Computed values

Compound  System  Method  Remark  Result
a bilayer of GaSe-type In2SSe (S-In-In-Se from the bottom) on GaSe-type In2SSe (Se-In-In-S from the bottom) in AbbA BaaB stacking  sites lettered from the bottom, anions in capitals  optB86b-vdW  not checked against measurements; sensitive to the choice of valence shells  perpendicular distance between facing atomic planes of neighbouring layers 2.946 angstrom
bilayer of H-MoSTe (S-Mo-Te from the bottom) on H-MoSTe (Te-Mo-S from the bottom) in AbA BaB stacking  sites lettered from the bottom, anions in capitals  optB86b-vdW  not checked against measurements; sensitive to the choice of valence shells  perpendicular distance between facing atomic planes of neighbouring layers 3.021 angstrom
bilayer of α-In2Se3-type Al2Se3 (fourfold side down) in AbBcA BcCaB stacking  sites lettered from the bottom, anions in capitals  r2SCAN+rVV10  rough, as the gap is nearly or fully closed  perpendicular distance between facing atomic planes of neighbouring layers 3.331 angstrom; rigid-layer shear mode frequency 13.4 cm^-1; rigid-layer LBM frequency 25.0 cm^-1